DFT results

## L12 Pt3Ag (space group Pm-3m), +2% uniaxial strain along [110], other dimensions held
WC+SOC results
computed band gap: 0.00 eV